Calculated properties

crystal & space group & system & theory & result \\
\hline
Sr2ScNbO6 (strontium scandium niobium oxide) & No. 12 & nitrogen dopant on an oxygen site (5-fold site), substitution level 1/24 & DFT-r2SCAN & total magnetization of the cell 1 μ_B; highest spin magnetic moment among all atomic sites 0.666 μ_B \\
CdBaOS & - & (11-20)-cut slab, about 8 Å thick, orientation given in the ordered crystal's axes, with strontium in place of the outermost barium & DFT-r2SCAN & CBM depth below vacuum 2.6 eV \\